Computed values

## zinc-blende GaAs [F-43m], Hg on Ga's site, charge -1
r2SCAN results
remark: such values missed their lab check; one k-point can split like atoms by about 0.3 eV
As 3d core-electron binding energy shift ΔCEBE referenced to defect-free bulk (initial-state model, mean of 4 atoms at a distance of 2.6 Å from the defect centre): -0.52 eV